Calculated properties

Compound; Symmetry; Method; Density of states within about 0.2 eV of the Fermi level [states/eV per atom]
Pd7AlGe2; I4/mmm; DFT-HSE06; 0.239
K2AgAuTe2; P-6m2, hexagonal; WC; 0.032